Within r2SCAN, the (111) surface of Ba3Au(PF6)8 (Fmm2) (remark: perhaps lowered by a distortion) is found to have a specific surface energy of 0.18 J m-2. The (110) surface of cubic Si27As4 (I-43m) was studied in r2SCAN (remark: may be polar), where its specific surface energy equals 1.41 J m-2.